wurtzite aluminum monophosphide (P63mc) by r²SCAN => density 2.34 g/cm3, energy above the convex hull of competing phases 5 meV/atom, atomization energy per atom 4.23 eV/atom; vs experimental value: AlP (F-43m): cohesive energy = 4.26 eV per atom; AlP (cubic, F-43m): density = 2.4 g/cm³ (300 K)
TcMgGe4 (I4/mcm) by r²SCAN => density 6.58 g/cm3, energy above the convex hull of competing phases 87 meV/atom, atomization energy per atom 4.02 eV/atom, Fermi-level density of states 0.38 per eV per atom
GaCuBaH6 (P3m1) by r²SCAN => density 3.93 g/cm3, energy above the convex hull of competing phases 160 meV/atom, atomization energy per atom 2.64 eV/atom
YCaCsF6 (F-43m) by r²SCAN => density 3.54 g/cm3, energy above the convex hull of competing phases 67 meV/atom, atomization energy per atom 5.37 eV/atom